{"formula": "C", "sg": "No. 227", "case": "substitutional zirconium atom (Zr_C)", "xc": "hybrid DFT (HSE06)", "remark": "less sure for a partly filled d or f shell; the host's gap may be too narrow; not converged with the cell's size", "trap level E_t − E_v (0/+) [eV]": 0.47, "trap depth E_c − E_t (0/+) [eV]": 4.83, "trap level E_t − E_v (-/0) [eV]": 4.79, "trap depth E_c − E_t (-/0) [eV]": 0.51}
{"formula": "α-quartz SiO2", "sg": "No. 154", "case": "complex formed by a fluorine-on-oxygen substitution and a fluorine-on-oxygen substitution (F_O–F_O), charge +1, spin 1/2, about C1 symmetry, nucleus: O with 2 Si at 1.58 to 1.64 Å, 3.38 Å from the atom with the most spin", "xc": "r²SCAN on HSE06 geometries", "remark": "this charge is never the stable one", "eQV_zz/h at the ¹⁷O nucleus [MHz]": -5.87, "Voronoi atomic spin population ρ [electrons]": 0.043}
{"formula": "ScNi2Si2", "sg": "I4/mmm", "xc": "RPBE", "remark": "not checked against measurements", "G/A (ballistic) across (001) [×10¹⁵ S/m²]": 0.955, "G/A (ballistic) across (100) [×10¹⁵ S/m²]": 0.705, "G/A (ballistic) across (110) [×10¹⁵ S/m²]": 0.668, "G/A (ballistic) across (101) [×10¹⁵ S/m²]": 0.754, "G/A (ballistic) across (111) [×10¹⁵ S/m²]": 0.697, "ballistic conductance per area, mean over all planes [×10¹⁵ S/m²]": 0.798}
{"formula": "beta-Si3N4", "sg": "P63/m", "case": "Mg on Si's site next to a vacancy of N, on the N site with 3 Si neighbours at a mean 1.73 Å, net spin 0 μB at charge +1 and 1 μB at charge 0", "xc": "hybrid DFT (HSE06)", "remark": "one charge is never the lowest (negative U)", "trap level E_t − E_v (0/+) [eV]": 1.66, "trap depth E_c − E_t (0/+) [eV]": 4.10}
{"formula": "clean ruthenium (0001) versus OH-terminated amorphous SiO2 (4.1 OH/nm²)", "case": "initial uptake of (2,4-dimethylpentadienyl)(ethylcyclopentadienyl)ruthenium after the inhibitor butanal (100 Pa; a layer with a one-molecule gap in each cell wherever it stays), precursor gas at 10 Pa", "xc": "transition-state theory on r²SCAN+rVV10 (no better than guessing on published processes)", "remark": "this method missed its lab check on sticking probabilities; first steps on ideal surfaces, not a film's selectivity; one patch of a glass that a learned potential made; the limits are for a further step that takes 1 s or no time; the slab has a lower form; this approach missed its lab check on selectivity; uptake on Ru(0001) may be too high; uptake on SiO2 is rough", "lower limit of the common logarithm of the Ru(0001)-to-SiO2 uptake-rate ratio at 150 °C": -1.2, "upper end of the range of log10(rate on Ru(0001) / rate on SiO2) for uptake at 150 °C": 6.5}
{"formula": "zinc-blende SiGe", "sg": "F-43m", "case": "vacancy of Ge next to interstitial F, an ordered alloy, charge -2, spin 1/2, about Cs symmetry, nucleus: Ge with 4 Si at 2.40 to 2.43 Å, 4.13 Å from the atom with the most spin, mean of 2 alike", "xc": "DD-PBE0 on HSE06 geometries", "remark": "rough, as it's sensitive to the k-mesh; the isotropic part lacks core polarization", "isotropic ⁷³Ge hyperfine constant [MHz]": -8.22, "uniaxial part (A∥ − A_iso)/2 of the Ge-73 hyperfine tensor [MHz]": -1.40}
{"formula": "formation of the PtOBr⁺/Br⁻ ion pair in electron collisions with free PtOBr2 molecules", "xc": "CCSD(T)//ωB97X-D3(BJ)", "remark": "not checked against measurements; a ground state's spin is unsure", "thermodynamic energy threshold E_thr at 0 K [eV]": 8.58}
{"formula": "pristine (100) surface of TiN", "case": "pentakis(dimethylamido)tantalum adsorbed, 1.16 nm² supercell", "xc": "transition-state theory on r²SCAN+rVV10", "remark": "not checked against measurements; crowded by its periodic images", "Arrhenius activation energy for molecular desorption (250 °C) [eV]": 1.87, "log10(A_des / s⁻¹) for molecular desorption at 250 °C": 23.7, "log10 of the molecular desorption rate constant in s⁻¹ at 150 °C": 1.4, "log10 of the molecular desorption rate constant in s⁻¹ at 250 °C": 5.7, "log10 of the molecular desorption rate constant in s⁻¹ at 350 °C": 8.6, "log10 of the molecular desorption rate constant in s⁻¹ at 450 °C": 10.6}
{"formula": "monoclinic ZrO2(010) between TiN(001) electrodes with 5.5 more O per nm²", "case": "Ti atom (bonded to 3 O at 1.78 to 2.32 Å and 2 N at 1.94 to 2.05 Å; 1.7 Å from the defect's centre; 0.8 Å outside the electrode's outer plane) at a Ti vacancy (in the electrode's outer plane) in a stack", "xc": "DFT (r2SCAN)", "remark": "one small model of the interface; includes a wider rearrangement of the stack; atoms move off their sites", "topological (Bader) charge of Ti in the ground state [e]": 2.19}
{"formula": "4H-SiC", "case": "complex formed by fluorine in an interstitial position and fluorine in an interstitial position (F_i–F_i), 4H polytype, charge -1, spin 1/2, about Cs symmetry, nucleus: Si with 4 C at 1.81 to 1.90 Å, 1.81 Å from the atom with the most spin, mean of 2 alike", "xc": "hybrid DFT (HSE06)", "remark": "this charge is never the stable one; the isotropic part lacks core polarization", "isotropic hyperfine constant a(²⁹Si) [MHz]": 25.3, "anisotropic ²⁹Si hyperfine constant b (A∥ = a + 2b) [MHz]": 0.76}
{"formula": "AlCu", "sg": "No. 12", "case": "titanium-on-copper substitution (Ti_Cu), 2a sublattice of Cu, cell setting with β = 125°", "xc": "DFT (r2SCAN)", "remark": "not checked against measurements", "E_f − E_f,min for Ti sites, Cu-rich limit bounded by zero native defect formation energy [eV]": 0.99, "E_f − E_f,min for Ti sites, Al-rich limit bounded by zero native defect formation energy [eV]": 0.52, "formation energy relative to the most stable Ti site, at the midpoint of the chemical potential range [eV]": 0.54}
{"formula": "the reaction CH2C(O)CC(CH)O* + O* → CH2C(O)CC(C)O* + OH* on Mo(110)", "xc": "rev-vdW-DF2", "transition-state C–H bond length for the bond being broken [Å]": 1.49, "r(H···O) of the newly forming bond in the transition structure [Å]": 1.20, "abs(ν_imag) at the TS, rigid slab [1/cm]": 1405, "Bader charge on the adsorbate in the transition state (net) [e]": -3.43, "E_ZPE(TS) − E_ZPE(IS) [eV]": -0.06}
{"formula": "Rh2Si", "sg": "Pnma", "case": "(111) surface, outer planes as cut: Rh/Rh/Rh/Rh at depths of 0.0/0.2/0.4/0.5 Å, axes: 5.5 × 3.9 × 7.4 Å", "xc": "r²SCAN+rVV10//rev-vdW-DF2", "remark": "not checked against measurements", "surface energy γ (at mid-range chemical potentials) [J m-2]": 3.09}
{"formula": "amorphous HfO2 with 6.7 OH per nm²", "case": "MoCl5 adsorbed on a full inhibitor layer of aniline (bound by aniline + OH* → C6H6N* + H2O; 4.2 per nm²), 1.19 nm² cell", "xc": "transition-state theory on r²SCAN+rVV10", "remark": "not checked against measurements; one patch of a glass that a learned potential made; the adsorbed precursor is ionized, so this holds only at about one per cell; with estimated vibrations", "Arrhenius activation energy for molecular desorption (400 °C) [eV]": 0.79, "log10(A_des / s⁻¹) for molecular desorption at 400 °C": 16.5, "log10 of the molecular desorption rate constant in s⁻¹ at 250 °C": 8.9, "log10 of the molecular desorption rate constant in s⁻¹ at 400 °C": 10.6, "log10 of the molecular desorption rate constant in s⁻¹ at 550 °C": 11.7}
{"formula": "A15 Zr3Au", "sg": "Pm-3n", "case": "r2SCAN structure", "xc": "r²SCAN + spin-orbit coupling + Boltzmann transport with a constant mean free path", "remark": "the same calculation in r2SCAN missed its lab check; the mean Hall coefficient's sign depends on the scattering that is assumed", "weak-field ordinary Hall coefficient at 295 K [×10⁻¹⁰ m³/C]": 0.196}
{"formula": "regular In-O bond near the a-Al2O3/a-InGaZnO4 interface", "case": "3.3 Å into the amorphous InGaZnO4 from interface 2, total charge 0, reaction: In-O + H2 → In-H + H-O", "xc": "HISS", "remark": "one path at one site in one model; may include a change elsewhere in the stack; not checked against measurements", "initial-state energy relative to the isolated neutral site and gas-phase H2 [eV]": 0.31, "energy of the transition state with respect to the neutral site plus free H2 [eV]": 1.36}
{"formula": "silicon oxycarbide (amorphous, 9 at% C, 0 at% H, model formula Si42C10O64)", "case": "reaction Si-O + H2O → Si-OH + H-O of one molecule with one Si-O bond, attack on the Si of an SiO4 unit at one 1.67 Å bond chosen for a low saddle point, leaving O shared by 2 Si with a bridging angle of 133°", "xc": "r²SCAN+rVV10", "remark": "the glass is a bond-switching model", "ΔE_ZPE at the TS (vs. free gas + empty glass) [eV]": 0.01, "change in zero-point energy on reaction (from the free molecule and the empty glass) [eV]": 0.12}
{"formula": "amorphous Ta2O5 surface bearing 4.7 OH groups per nm²", "case": "inhibitor layer of acetic acid (bound by AcOH + OH* → C2H3O2* + H2O), 1.27 nm² supercell", "xc": "HSE06-D3(BJ)//r²SCAN+rVV10", "remark": "r2SCAN+rVV10 missed its lab check on layers' densities and losses; one patch of a glass that a learned potential made; the slab has a lower form", "ΔE_rxn per added molecule, 0 → 0.8 nm⁻² [eV]": -0.61, "ΔE_rxn per added molecule, 0.8 → 1.6 nm⁻² [eV]": -0.54, "ΔE_rxn per added molecule, 1.6 → 2.4 nm⁻² [eV]": -0.22, "ΔE_rxn per added molecule, 2.4 → 3.1 nm⁻² [eV]": -0.09, "ΔE_rxn per added molecule, 3.1 → 3.9 nm⁻² [eV]": -0.05}
{"formula": "the reaction cyclo[CH(SiH)CHCHCHCH]* → (Cp)* + SiH* on Si-terminated TiSi(210) (axes b < c < a)", "xc": "harmonic transition-state theory on r²SCAN+rVV10//rev-vdW-DF2", "remark": "the same calculation in rev-vdW-DF2 missed its lab check on barriers", "decadic logarithm of the forward rate coefficient in s⁻¹ at 200 °C": 5.6, "decadic logarithm of the forward rate coefficient in s⁻¹ at 300 °C": 7.0, "decadic logarithm of the forward rate coefficient in s⁻¹ at 400 °C": 8.0, "300 °C reverse rate constant per site at unit coverages, log10(k/s⁻¹)": 5.0}
{"formula": "polar orthorhombic (Pca21) Hf0.5Zr0.5O2 with Sc on 6.25% of the cation sites and compensating vacancies on 1.56% of the O sites", "case": "(111) film, +1% biaxial strain, Hf15Zr15Sc2O63 SQS cell, homogeneous polarization switching via Pbcm with O crossing the cation planes", "xc": "DFT (LDA)", "remark": "not checked against measurements", "energy barrier for polarization reversal [meV per formula unit]": 157.0, "reaction energy of polarization switching, E_final − E_initial, without dopant rearrangement [meV per formula unit]": -1.1, "spontaneous polarisation along c, taken as half the switched charge [μC/cm2]": 67.6}
{"formula": "bare W(110) slab", "case": "reaction [C2H3O2]* + HfCp(NMe2)3 → NMe2* + [C2H3O2]Hf(C5H5)(NMe2)2* (HfCp(NMe2)3 = (cyclopentadienyl)tris(dimethylamido)hafnium) at a full inhibitor layer of acetic acid (bound by AcOH → C2H3O2* + ½ H2; 7.4 per nm²), less one molecule per cell,, 1.48 nm² periodic slab, gas held at 10 Pa", "xc": "transition-state theory on r²SCAN+rVV10", "remark": "not checked against measurements; from a constrained structure, not a true saddle; with estimated vibrations", "log10(ν / s⁻¹) of the reaction out of the adsorbed state at 250 °C": 8.2, "log10 of the rate constant from the adsorbed state in s⁻¹ at 250 °C": -51.4}
{"formula": "SiH2Cl2 adsorbed on Si(100)-(2×1), with one OH and one H on each dimer, and every OH on the same side of the row", "case": "coverage 0.85 per nm², intact", "xc": "RPA@PBEsol//r²SCAN+rVV10", "remark": "not checked against measurements", "adsorption energy (negative if bound) [eV]": -0.35}
{"formula": "CHCCHCC on Al/Ir-terminated IrAl(110)", "xc": "rev-vdW-DF2", "net Bader charge of the adsorbate [e]": -1.43, "ΔΦ_ads at an area of 1.02 nm² per adsorbate [eV]": -0.57, "wavenumber of the stiffest harmonic adsorbate mode [1/cm]": 3041}
{"formula": "gas-phase dissociation BCl2(OMe) → BCl(OMe) + Cl", "xc": "B2GP-PLYP-D3(BJ)//ωB97X-D3(BJ)", "remark": "not checked against measurements", "dissociation energy at 0 K [eV]": 5.07}